According to BEEF-vdW, on RPBE's structures, Ni6Nb7 mu phase (0001) has an adsorption energy ΔE_H calculated with the BEEF-vdW functional of -0.74 eV, a BEEF-vdW adsorption energy of OH of -1.79 eV and a BEEF-vdW adsorption energy of H relative to that of OH of 1.05 eV.
At the r2SCAN level, 6-manganese tetraphosphide shows a bulk elastic modulus of 144 GPa.
At the r2SCAN level, K2NiF4-type ZrSr2O4 (001) shows an ionization energy of 4.44 eV.
According to r2SCAN+rVV10, Cu2CdSnTe2Se2 (Fmm2) has a magnetic moment per atom of 0.00 μB/atom.
At the r2SCAN+U level, V7TiBa24O40 (I-4m2, No. 119) (remark: the magnetic order is undecided) shows a maximum magnetic moment on an individual atom of 0.72 μB, a magnetization of 0.01 T and a lowest energy among non-FM spin configurations, referenced to FM of 0.0 meV per magnetic atom.
At the r2SCAN+rVV10, against HSE06's band edges level, a Zn atom occupying a Ga lattice site in Ga7Te10 (R32, No. 155) shows an EC − ED of 1.18 eV, an acceptor charge transition level referenced to the VBM of 0.46 eV and an ionization energy of the deepest defect level, measured from the nearer band edge of 0.46 eV.
At the rev-vdW-DF2 level, InBiSe3 (Cmc21, No. 36) shows an atomic volume of 28.1 Å3/atom.
According to PBEsol, Hf2Y2N3 (C2/m, No. 12) has a shear modulus μ of 113 GPa and an E of 276 GPa.
According to r2SCAN+rVV10, BiAlCa (I4/mmm, No. 139) has a magnetic moment per atom of 0.00 μB/atom.
At the HSE06 level, NbNdCa2O6 (Pc, No. 7) (remark: 4f levels left out) shows a calculated Eg^dir of 5.48 eV and a calculated band gap in the presence of spin-orbit coupling of 5.33 eV.
At the r2SCANh level, Ca23MgTi4O32 (Cmmm) shows a calculated VBM–CBM gap of 4.89 eV.
According to r2SCAN, the (11-20) surface of Cd2GeO4 (R-3) has an ionization energy of 7.17 eV.